A C atom (bonded to 3 H and C; 3.4 Å above the adsorbate-free surface's top heavy atom; one of 2 alike) of intact adsorbed AlEt3 on pristine copper (111) substrate (1.14 nm⁻² coverage) was studied in r2SCAN ΔSCF on r2SCAN+rVV10 geometries (remark: its lab check passed, but had no case like this), where its C 1s core-level binding energy relative to E$_{F}$ (calibrated against one experimental peak) equals 284.14 eV.

the step in which adsorbed Al(C$_{2}$H$_{5}$)$_{3}$ and adsorbed CoCl$_{2}$ react to give adsorbed Al(C$_{2}$H$_{5}$)$_{3}$Cl and adsorbed CoCl on Al/Co-terminated CoAl(110) was studied in RPBE//rev-vdW-DF2 (remark: only an estimate, as no saddle converged; the top lies below the separated reactants or products), where its reaction barrier referenced to the separately adsorbed reactants equals -0.12 eV.

the gas-phase reaction Zr(NMe2)(OMe)3 → ZrH(OMe)3 + MeN=CH2 was studied in transition-state theory on PBE0-D3(BJ) (remark: not checked against measurements; the saddle lies below the separated products), where its log10 k∞ (s⁻¹) at 200 °C equals -7.1, its log10 k∞ (s⁻¹) at 300 °C equals -3.6 and its log10 k∞ (s⁻¹) at 400 °C equals -1.1.

The etch step (*Si)2SiCl2 → the surface without it + SiCl2(g) (SiCl2 leaving; once the site has reacted with 1 HCl) on Si(100)-(2×1):Cl with one Cl on each dimer atom (lateral cell area of 1.18 nm²) was studied in rev-vdW-DF2//r2SCAN+rVV10 (remark: r2SCAN+rVV10 missed its lab check on desorption; includes the strain of a crowded layer), where its ΔE$_{rxn}$ (to separated products) equals 2.36 eV and its desorption energy of the volatile product equals 0.53 eV.

One CH4 molecule in amorphous SiN:H network in which H makes up 20% of the atoms (Si$_{44}$N$_{62}$H$_{26}$ cell) (at the limiting constriction of one model cell, a ring with 9 Si and 9 N, centered 1.72 Å from the closest atom of the gas-free glass, tightest contact H–H at 1.74 Å) was studied in r2SCAN+rVV10 (remark: not checked against measurements; the glass is a bond-switching model), where its activation energy for permeation, from the gas phase to the top of the easiest path through the glass equals 1.72 eV, its energy barrier for diffusion along the easiest path through the glass (highest point minus lowest-energy site) equals 2.12 eV and its ZPE correction to the activation energy of permeation equals 0.15 eV.

Within r2SCAN+rVV10, Gd/Ta co-substituted Pca2₁ Hf$_{0.5}$Zr$_{0.5}$O$_{2}$ (Gd on 6.25% of cation sites, Ta on 6.25% of cation sites) (zero stress, single Hf$_{14}$Zr$_{14}$Gd$_{2}$Ta$_{2}$O$_{64}$ SQS, homogeneous polarization switching via Pbcm, O ions crossing the cation planes) (remark: 4f levels left out) is found to have a cell volume per cation at the saddle point of 32.99 Å3 and a calculated bandgap (at the transition state) of 4.2 eV.

Within DFT-r2SCAN, layered hexagonal phase of AlN containing zinc at 16.7% and hafnium at 16.7% of the cation sites, constrained to stay flat (fully relaxed, single Al$_{32}$Zn$_{8}$Hf$_{8}$N$_{48}$ SQS) (remark: not checked against measurements) is found to have a lattice parameter a of 3.390 Å and a c-axis lattice constant of 4.345 Å.

An In atom (bonded to 6 O; to 5 O without the defect; 3.33 Å from the defect) at interstitial H (charge -1; as H on metal; nearest metals Zn at 1.7 Å, Zn at 1.7 Å, Zn at 1.8 Å, In at 2.9 Å and Zn at 3.3 Å) in amorphous In-Ga-Zn oxide (In:Ga:Zn = 5:1:6) was studied in LAK on r2SCAN geometries (remark: such values missed their lab check, which had only other elements; a learned potential made the glass; usually not the lowest form at this charge; includes a lasting rearrangement of the glass), where its ¹¹⁵In quadrupole coupling C_Q (eQV_zz/h) equals -351 MHz.